Simulation summary

r²SCAN+U predicts that AgCr3O8 (C2/m, #12) has a C11 of 91.8 GPa, a C12 of 49.7 GPa, a C13 of 27.6 GPa, a C22 of 179 GPa, a C23 of 47.8 GPa and a C33 of 60.7 GPa.